- Sr2AlSbO6 (space group Fm-3m): GW (G0W0 from r2SCAN) computed direct band gap 5.06 eV, QP renormalization factor Z_VBM 0.79, renormalisation factor Z at the conduction-band minimum 0.84, computed band gap with SOC 5.06 eV, computed minimum vertical band gap in the presence of SOC 5.06 eV